DFT-PBEsol gives Pb2GeTe3 (P3m1) an average volume per atom of 30.9 Å³/atom.
DFT-HSE06 gives a sheet of Y2OSe2 a computed band-gap energy of 0.83 eV.
DFT-PBE predicts that Ba1 Ca1 O6 Ti2 (#225) has a Hill shear modulus of 106.1 GPa, a Young's modulus (Voigt–Reuss–Hill average) of 263.0 GPa, an elastic stiffness constant C11 of 301.6 GPa, an elastic stiffness constant C12 of 101.6 GPa and an elastic stiffness constant C44 of 110.4 GPa.
DFT-r2SCAN gives C1 Mg2 P1 Y1 (#99) an average volume per atom of 18.3 Å³/atom.